Computed values

Calculations on Ba1 N2 O8 V1 in C2/m with PBE+U yield a largest atomic spin magnetic moment of 1.070 Bohr magnetons. With HSE06@PBE, we obtain for tetragonal rutile SnO₂ (+2% [100] uniaxial strain) a calculated Eg (direct) of 2.683 eV. Experimentally, unstrained SnO2 (tetragonal, P42/mnm) has a band gap of 3.54 eV (300 K).